{"formula": "Ca5Sn2Te2", "sg": "Cmce", "xc": "r2SCAN+rVV10", "formation energy per atom [eV per atom]": -1.31}
{"formula": "Ra2LuPuO6", "sg": "Fm-3m", "xc": "r2SCAN+U", "formation energy per atom [eV per atom]": -3.36}